Simulation summary

[HSE06] Si on Hf's site near the interface of monoclinic HfO2(001) on amorphous SiO2, 0.4 Å into the monoclinic HfO2 from interface 2, at a site bonded to 7 O (remark: one site in one model; shallow levels aren't counted; includes a wider rearrangement of the stack): stable charge state with the Fermi level at the VBM of monoclinic HfO2 = 2 e, most stable charge state with the Fermi level at the conduction-band minimum of monoclinic HfO2 = -2 e